Simulation summary

compound; case; theory; shortest N–Ir bond length between adsorbate and surface [angstrom]; d(C–N) in the adsorbate [angstrom]; intra-adsorbate N–N bond length [angstrom]
(CH3)2NNH2(ads) on F-precovered Ir(111) with an F areal density of 9.7 × 10^14 cm⁻²; lateral cell area: 1.03 nm²; rev-vdW-DF2; 2.09; 1.49; 1.50